Simulation summary

formula	space group	case	experiment	theory	remark	result
hexagonal close-packed Tl	-	non-spin-polarized	Tl (P63/mmc): cohesive energy = 1.86 eV per atom (298 K); Tl (hexagonal, P63/mmc): density = 11.8 g/cm³ (single crystal, 300 K)	DFT-r2SCAN	-	volumetric mass density 11.28 g/cc; cohesive energy 2.08 eV/atom; DOS(E_F) 0.405 per eV per atom
MgCrO4	Cmcm	-	-	DFT-HSE06	-	calculated bandgap 3.8 eV
Cu3SiO4	I-42m	-	-	DFT-r2SCAN	the magnetic order is undecided	largest local moment 0.35 μ_B; saturation magnetic polarisation J_s 0.13 T; ferromagnetic stabilization energy relative to the lowest competing magnetic order 3 meV per magnetic atom
Ti5VIr6	Immm	-	-	DFT-r2SCAN	-	magnetic moment per atom 0.0 μB/atom
ThP	Fm-3m	-	-	DFT-PBEsol	-	modulus of elasticity in shear 57 GPa; modulus of elasticity 147 GPa
BaPbO2	C2/c	-	-	DFT-r2SCAN	-	volume 20 Å^3/atom
PbGa2O4	Ama2	(111) surface	-	DFT-r2SCAN	-	specific surface energy 1.1 J/m2
Ba3Ni7B2	R-3m	-	-	DFT-r2SCAN	-	modulus of elasticity in shear 27 GPa; modulus of elasticity 73 GPa